Q: What does DFT-PBE give for the (110) facet of intermetallic Hf₂RuNi in P4/mmm, #123 (t_film = 6.8 Å)?
A: The surface energy is 1.81 J/m².

Q: What does MACE-MPA-0 (machine-learned potential) give for Sn-site Ga (GaSn) in SnSi₂O₆ in C2, #5 (substitution level 1/4)?
A: The ΔE_sub is 0.38 eV.